Calculations on Ti<sub>3</sub>Mn<sub>2</sub>Ag [P4/mmm] with r2SCAN yield a calculated E<sub>gap</sub> of 0.0 eV.
Calculations on rubidium tetrafluoroaluminate [P4/mbm] (wavelength: 589) with HSE06 yield a HSE06 refractive index at 589 nm of 1.41 and a birefringence Δn (λ = 589 nm, HSE06 bands) of 0.008.